First-principles data

When HfCuCsSe2S [Cmcm] is calculated with r2SCAN+rVV10 shifted to the HSE06 gap, the index of refraction along a at a wavelength of 589 nm is 3.06, the index of refraction for b-polarized light (589 nm) is 2.65 and the RI at 589 nm (along c) is 3.20.